First-principles data

Q: What does PBE0-D3(BJ)//ωB97X-D3(BJ) give for the gas-phase dissociation nBuNH2 → NH2CH2CH2 + C2H5 (parent molecule: butylamine) (remark: not checked against measurements)?
A: The bond dissociation energy (BDE) at 0 K is 3.59 eV.

Q: What does r²SCAN give for F on O's site in a stack of amorphous SiO2 between Ru(0001) electrodes with 1.1 more O per nm² (2.4 Å from the outermost electrode layer at interface 1, site with 1 Ru + 1 Si nearest neighbours, areal density 10.5×10¹³ cm⁻²) (remark: one site in one model; not checked against measurements)?
A: The E_form (EF = electrode Fermi level, μ referenced to molecular F2 and O2) is -0.74 eV.

Task: estimate the HSE06 ΔSCF on r2SCAN+rVV10 geometries result for an Al atom (bonded to 3 Cl, and to N of the surface) of intact adsorbed AlCl3 on Si(100)-(2×1), with one NH2 and one H on each dimer, and every NH2 on the same side of the row (coverage 0.85 per nm²) (remark: its lab check passed, but had no case like this; its calibration, in a metal, may not carry over).
Answer: Al 2p3/2 XPS peak position on a binding-energy scale zeroed at the adsorbate-free surface's vacuum level and calibrated with one measured line 79.13 eV

Q: What does r2SCAN+rVV10 give for HfO2 with the monoclinic P21/c structure and 75% cationic substitution by Zr (fully relaxed, single Zr24Hf8O64 SQS) (remark: not checked against measurements)?
A: The relative energy with respect to the ferroelectric Pca2_1 phase is -36.4 meV per formula unit.

Q: What does harmonic transition-state theory on r2SCAN+rVV10//rev-vdW-DF2 give for the reaction Mo(Cp)* + H* → Mo* + CpH* on Mo(321) (remark: the same calculation in rev-vdW-DF2 missed its lab check on barriers; the saddle is only one stage's, and another may be higher; DFT didn't follow the whole path)?
A: The log10 of the site-normalized forward rate constant in s⁻¹ at unit coverages, 200 °C is -7.5, the log10 of the site-normalized forward rate constant in s⁻¹ at unit coverages, 300 °C is -3.8, the log10 of the site-normalized forward rate constant in s⁻¹ at unit coverages, 400 °C is -1.2 and the 300 °C reverse rate constant per site at unit coverages, log10(k/s⁻¹) is 6.3.

Q: What does ωB97X-D3(BJ) give for gaseous Zn(OMe)2⁺ (doublet, cation of: dimethoxozinc)?
A: The Hirshfeld partial charge on zinc is 0.81 e, the minimum q_Hirshfeld among the OMe ligands is -0.18 e, the max. Hirshfeld charge per OMe ligand is 0.36 e, the Hirshfeld spin population ρ_spin(Zn) is 0.02, the lowest Hirshfeld spin population on any one OMe ligand is 0.03 and the highest Hirshfeld spin density on a single methoxy group is 0.95.

Task: estimate the B2GP-PLYP-D3(BJ)//ωB97X-D3(BJ) result for electron-induced ion-pair dissociation of gaseous C2H2 into CH⁺ and CH⁻ (parent molecule: acetylene) (remark: not checked against measurements).
Answer: 0 K thermochemical limit for the reaction 19.46 eV

Task: estimate the transition-state theory on ωB97M-V//r2SCAN+rVV10 result for tetrakis(ethylmethylamido)hafnium adsorbed on β-phase Si3N4(0001) covered by 6.0 OH and 6.0 NH per nm² (slab cell with a surface area of 1.50 nm²) (remark: not checked against measurements; the slab has a lower form).
Answer: Arrhenius activation energy Ea,des for desorption of the intact molecule, T = 250 °C 1.03 eV, base-10 logarithm of the rate constant for desorption of the intact molecule in s⁻¹ at 150 °C 8.0, base-10 logarithm of the rate constant for desorption of the intact molecule in s⁻¹ at 250 °C 10.4, base-10 logarithm of the rate constant for desorption of the intact molecule in s⁻¹ at 350 °C 11.9 and base-10 logarithm of the rate constant for desorption of the intact molecule in s⁻¹ at 450 °C 13.1

Q: What does PBEsol on rescaled r2SCAN geometries give for a freestanding 0.76 nm (100) film of Rh (Fm-3m, #225) (thickness of 4 atomic planes) (remark: this method missed its lab check on elements' work functions)?
A: The work function is 5.26 eV.

Q: What does ωB97X-D3(BJ) give for the exchange reaction PtF6(g) + Si2H6(g) → PtHF5(g) + SiH3SiH2F(g)?
A: The Si-F distance (new bond, second product) is 1.61 Å, the Mayer bond order (MBO) of the newly formed Si–F bond in the second product is 1.06 and the Hirshfeld atomic charge of silicon at the reaction centre in the second product is 0.33 e.

Task: estimate the transition-state theory on rev-vdW-DF2//r2SCAN+rVV10 result for the reaction O-H* + Ru(EtCp)2 → O-Ru(EtCp)* + EtCpH (Ru(EtCp)2 = bis(ethylcyclopentadienyl)ruthenium) at a full inhibitor layer of trimethoxy(phenyl)silane (bound by SiPh(OMe)3 + H* → SiC8H11O2* + CH4O; 2.1 per nm²) on amorphous SiO2 with 4.1 OH per nm² (1.45 nm² cell, gas at 10 Pa) (remark: not checked against measurements; one patch of a glass that a learned potential made; the slab has a lower form; with estimated vibrations).
Answer: Arrhenius parameter Ea for the rate constant from the adsorbed state at 250 °C 2.92 eV, log10 of the forward rate constant from the adsorbed state (s⁻¹) at 250 °C -17.0, log10 of the rate constant of the reverse reaction in s⁻¹ at 250 °C 5.0 and log10 of the fraction of impinging molecules that react at 250 °C -30.4

Q: What does r2SCAN ΔSCF on r2SCAN+rVV10 geometries give for an O atom (bonded to C, and to Ti of the surface; O-C 1.23 Å, O-surface Ti 2.13 Å) of intact adsorbed tricarbonyl(1,3-cyclohexadiene)ruthenium on clean (100)-oriented TiN surface (adsorbed at an areal density of 0.86/nm²) (remark: its lab check passed, but had no case like this)?
A: The O 1s binding energy (referenced to the Fermi level, calibrated to one measured line) is 531.97 eV.

Q: What does rev-vdW-DF2 give for the (110) facet of CsCl-type RuSi, Ru/Si-terminated, with adsorbed CN (lateral cell area: 0.97 nm²) (remark: not checked against measurements; the surface itself rearranges; at best metastable in rev-vdW-DF2)?
A: The coverage-dependent average formation energy per adsorbate, θ = 12.3 nm⁻², relative to CH4, NH3 and H2 in the gas phase is 3.33 eV.

Task: estimate the rev-vdW-DF2//r2SCAN+rVV10 result for the reaction HfCl4 → HfCl3* + Cl* at a full inhibitor layer of methanesulfonic acid (bound by MeSO3H → CH3SO3* + ½ H2; 6.1 per nm²), less one molecule per cell, on clean W(110) (slab cell with a surface area of 1.48 nm²) (remark: not checked against measurements; from a constrained structure, not a true saddle; the inhibitors move aside, over an unknown barrier; the top may be a constrained point on the way into the layer).
Answer: transition-state energy relative to the separated reactants -0.31 eV and change in transition-state energy due to the inhibitor (inhibited − uninhibited, most favorable site on each) 2.31 eV

Task: estimate the HSE06 on r2SCAN geometries result for an O atom (bonded to 3 In; to 4 In without the defect; 3.22 Å from the defect) at an O vacancy holding one H (charge +1; as H on metal; the missing O was bonded to 3 In and 1 Ga; nearest metals Ga at 2.0 Å, In at 2.3 Å, In at 2.4 Å, In at 2.5 Å and In at 2.9 Å) in amorphous mixed oxide of indium, gallium and zinc in the atomic proportions 3:1:1 (remark: such values missed their lab check; a learned potential made the glass).
Answer: ¹⁷O quadrupolar coupling constant C_Q -4.03 MHz

Task: estimate the vdW-DF2 result for C2H5SH(ads) on clean Pd(111) (associative (non-dissociative) adsorption at 0.95 nm⁻²).
Answer: shortest bond length between an S atom of the adsorbate and an Pd atom of the surface 2.42 Å

Q: What does rev-vdW-DF2 give for the reaction CH2CH* → CH2C* + H* on Al/Ni-terminated NiAl(110) (remark: this method missed its lab check)?
A: The barrier height from the adsorbed reactant to the transition state is 0.50 eV.

Q: What does rev-vdW-DF2 give for SiH3(NEt2) adsorbed on bare Ir(111) (coverage 0.98 per nm², reacted: split into SiC4H10N (on Ir) and 3 × H (on Ir), 3 Si-H bonds opened)?
A: The shortest bond length between an Si atom of the adsorbate and an Ir atom of the surface is 2.31 Å.

Q: What does LDA give for wurtzite AlN containing 8.33 at.% indium relative to total cations ((0001) layer biaxially strained by +1%, one quasi-random Al44In4N48 structure, one polar domain) (remark: not checked against measurements)?
A: The piezoelectric tensor component e33 is 1.74 C m⁻², the piezoelectric tensor component e31 is -0.60 C m⁻², the piezoelectric tensor component e15 is -0.31 C m⁻² and the e31,f is -1.17 C m⁻².

Q: What does rev-vdW-DF2 give for the MoSi2(110) surface step SiCl3F(a) → SiCl3(a) + F(a) (tetragonal phase, Mo/Si-terminated) (remark: not checked against measurements)?
A: The ΔrE for separately adsorbed species is 0.38 eV.

Task: estimate the r2SCAN ΔSCF on HSE06 geometries result for a Ga atom (bonded to 3 N at 1.92 to 1.98 Å; 1.8 Å from the defect's centre; 0.8 Å into the GaN from the interface at the Ga face (0001) of GaN) at an N vacancy (charge 0; spin moment 1 μB; 1.4 Å into the GaN from the interface at the Ga face (0001) of GaN) in a stack of GaN capped with Si3N4 on its polar surfaces (remark: atoms' shifts narrowly missed their lab check; one small model of the interface; the mean of any spin-split line; includes a move of the unpaired electrons, which photoemission may not show).
Answer: Ga 2p binding energy shift with respect to the same atom without the defect -0.02 eV

Q: What does PBE0-D3(BJ) give for the gas-phase reaction B(OtBu)3 + HF → BF(OtBu)2 + tBuOH (remark: not checked against measurements)?
A: The ΔH_rxn at 298 K is -20.0 kJ mol⁻¹ and the reaction entropy at 298 K and 1 bar is 56 J/(mol K).

Task: estimate the HSE06 on r2SCAN geometries result for an In atom (neighbours O at 2.07, 2.12, 2.24, 2.25, 2.28 and 2.34 Å; nearest metal Zn at 3.00 Å; 3.44 Å from the defect) at interstitial H (charge 0; as H on metal; nearest metals Zn at 1.7 Å, Zn at 1.7 Å, Zn at 2.6 Å, Zn at 2.8 Å and Zn at 3.1 Å) in amorphous mixed oxide of indium, gallium and zinc in the atomic proportions 2:1:3 (remark: a learned potential made the glass; this method's Ga and In couplings were 30 to 70% too small in two measured radicals; the isotropic part lacks core polarization; this form is never the stable one in HSE06).
Answer: isotropic ¹¹⁵In HFCC -29.2 MHz, principal value of A(¹¹⁵In) with the smallest magnitude -28.3 MHz, second-strongest principal hyperfine coupling to the indium-115 nucleus -29.0 MHz and largest-magnitude principal value of the ¹¹⁵In hyperfine tensor -30.2 MHz

Q: What does transition-state theory on rev-vdW-DF2//r2SCAN+rVV10 give for the reaction Zn (adatom) + Ga (top layer) → Zn (top layer) + Ga (adatom) (an adatom's exchange into the top layer) on unpassivated clean GaAs(110) surface (lateral cell area of 1.35 nm²) (remark: not checked against measurements)?
A: The base-10 logarithm of the barrier-crossing rate constant in s⁻¹ at 400 °C is 5.0, the base-10 logarithm of the barrier-crossing rate constant in s⁻¹ at 550 °C is 6.4 and the base-10 logarithm of the barrier-crossing rate constant in s⁻¹ at 700 °C is 7.4.